Computed values

monoclinic mercuric oxide (#15), neutral missing O atom (v_O), 36 atoms per supercell | r²SCAN+D3(BJ) | mean outward shift of the defect site's first shell of neighbours: -0.294 Å | largest shift of a host atom: 0.367 Å
Nb4WCr3N4 (Amm2), neutral Nb vacancy (site 2 of 3), 24-atom cell | DFT-r2SCAN | mean outward shift of the defect site's first shell of neighbours: 0.061 Å | largest shift of a host atom: 0.092 Å